First-principles data

Within optB88-vdW//rev-vdW-DF2, the bond scission of adsorbed CH3CNHCH2 that gives CH3CNHCH* and H* on ruthenium (10-15) (remark: not checked against measurements) is found to have a ΔE_rxn (species adsorbed separately) of -0.21 eV.